Calculated properties

Compound  Symmetry  Case  Functional  Remark  Result
ordered Mg0.6Zn0.4O  R-3m, no. 166  under biaxial strain of +1.6% in the (0001) plane, other dimensions fixed  GAM  -  E_strain 4.963 meV per atom; average in-plane normal stress (+ tensile, − compressive) 5.496 GPa
aluminum arsenide  -  (110) in-plane biaxial strain of -0.75%  PET-OMat-S (machine-learned potential)  -  E_strain 1.145 meV per atom; average in-plane normal stress (+ tensile, − compressive) -1.064 GPa
hexagonal zinc telluride  P63mc, no. 186  (0001) in-plane biaxial strain of +1.2%  PET-OMat-S (machine-learned potential)  -  E_strain 2.418 meV per atom; average in-plane normal stress (+ tensile, − compressive) 1.079 GPa
InAlPSb  R3m, no. 160  under uniaxial strain of +1.2% in the [1-100] direction  MACE-MPA-0 (machine-learned potential)  -  E_strain 0.735 meV per atom; uniaxial normal stress (compression negative) 0.714 GPa
LiAuH2  R-3m  -3% uniaxial strain along [0001]  optB88-vdW  -  E_strain 2.718 meV per atom; uniaxial normal stress (compression negative) -2.838 GPa
IGZO  R3m, no. 160  under biaxial strain of +1% in the (10-10) plane, other dimensions fixed  PET-OMAD-S+D3(BJ) (machine-learned potential)  -  E_strain 2.681 meV per atom; average in-plane normal stress (+ tensile, − compressive) 3.649 GPa
Y2ScInN4  Pmm2, no. 25  -3.6% [001] uniaxial strain, lateral dimensions fixed  DFT (r2SCAN)  -  E_strain 21.17 meV per atom; uniaxial normal stress (compression negative) -14.27 GPa
delafossite YCuO2  R-3m  -1% biaxial strain in the (11-20) plane  DFT (PBEsol)  -  E_strain 2.491 meV per atom; average in-plane normal stress (+ tensile, − compressive) -2.668 GPa
gallium nitride  -  (10-10) in-plane biaxial strain of +1%  TM  -  E_strain 2.809 meV per atom; average in-plane normal stress (+ tensile, − compressive) 3.333 GPa
Ba3Sr3As2PBr3  Cm, no. 8  (010) in-plane biaxial strain of +1.2%  SevenNet-0 (machine-learned potential)  -  E_strain 1.372 meV per atom; average in-plane normal stress (+ tensile, − compressive) 0.491 GPa
ScInAl2N4  P-4m2, no. 115  (100) in-plane biaxial strain of +2.4%  DFT (PBEsol)  -  E_strain 14.43 meV per atom; average in-plane normal stress (+ tensile, − compressive) 7.681 GPa
zinc-blende cadmium sulfide  -  under uniaxial strain of +1% in the [001] direction  r2SCAN+D3(BJ)  -  E_strain 0.167 meV per atom; uniaxial normal stress (compression negative) 0.260 GPa
Zr8AgAuIn2  C2/m, no. 12  (001) in-plane biaxial strain of +3%  DFT (PBEsol)  doubtful  E_strain 13.73 meV per atom
L12 FePt3  Pm-3m  +1.6% biaxial strain in the (001) plane, other dimensions held  MEAM (force field)  not the ground state  E_strain 11.90 meV per atom; average in-plane normal stress (+ tensile, − compressive) 8.027 GPa
orthorhombic tridymite (silica)  C2221, no. 20  under uniaxial strain of -3% in the [001] direction  non-SCC DFTB (tight binding)  -  E_strain 1.733 meV per atom; uniaxial normal stress (compression negative) -1.494 GPa
WMn2Pt  P4/mmm, no. 123  +1.6% [110] uniaxial strain, lateral dimensions fixed  PET-OMat-S (machine-learned potential)  -  E_strain 2.420 meV per atom; uniaxial normal stress (compression negative) 3.695 GPa
Ba2ScSbO6  Fm-3m, no. 225  (001) in-plane biaxial strain of +1.5%  PET-OMAD-S (machine-learned potential)  -  E_strain 5.372 meV per atom; average in-plane normal stress (+ tensile, − compressive) 4.049 GPa
CdB2O4  Cccm  -1.6% uniaxial strain along [100]  PET-OMat-S (machine-learned potential)  -  E_strain 3.320 meV per atom; uniaxial normal stress (compression negative) -6.761 GPa
beta-beryllium oxide  -  (100) in-plane biaxial strain of +2.4%  Tersoff (force field)  -  E_strain 13.05 meV per atom; average in-plane normal stress (+ tensile, − compressive) 10.52 GPa
Cd4MgS4Se  R3m, no. 160  (11-20) in-plane biaxial strain of +2.4%  PBEsol+D3  -  E_strain 7.874 meV per atom; average in-plane normal stress (+ tensile, − compressive) 2.217 GPa
ordered Mg0.5Hg0.5Se  I-42d, no. 122  under uniaxial strain of -2% in the [001] direction  DFT (PBEsol)  -  E_strain 0.803 meV per atom; uniaxial normal stress (compression negative) -0.455 GPa
SrCaLa4In2N2  I4/mmm, no. 139  under uniaxial strain of +3.6% in the [110] direction  DFT (PBEsol)  -  E_strain 10.59 meV per atom; uniaxial normal stress (compression negative) 3.577 GPa
InGa3AsBi3  Amm2, no. 38  under biaxial strain of +1% in the (001) plane, other dimensions fixed  MACE-MPA-0+D3(BJ) (machine-learned potential)  -  E_strain 1.966 meV per atom; average in-plane normal stress (+ tensile, − compressive) 0.995 GPa
ilmenite-type zinc metastannate  -  under uniaxial strain of +2.4% in the [0001] direction  PET-MAD-S 1.6 (machine-learned potential)  -  E_strain 3.666 meV per atom; uniaxial normal stress (compression negative) 4.302 GPa